| Compound | System | Theory | Remark | log10 of the reactive sticking coefficient at 300 °C, neglecting site blocking by the layer |
|---|---|---|---|---|
| bond scission in Ir(CH2CHCH2)(CO)3* to give Ir(CH2CHCH2)(CO)2* and CO* on Ir(111) with a pre-existing CH2CHCH2 adlayer of density 3.1 nm⁻² | 1.61 nm² cell | harmonic transition-state theory on rev-vdW-DF2 | this method missed its lab check on clean surfaces' barriers; may be too fast, as any rise to the separated fragments isn't counted | 0.0 |
| dissociation of adsorbed HCHO into adsorbed CH2 and O on C2H5-precovered Ru(0001) (5.9 C2H5 per nm²) | 1.02 nm² cell | harmonic transition-state theory on r²SCAN+rVV10//rev-vdW-DF2 | the same calculation in rev-vdW-DF2 missed its lab check on clean surfaces' barriers; any barrier to entering the layer is left out | -4.5 |